[PBEsol] NbIrPb (space group F-43m): bulk modulus B0 = 175 GPa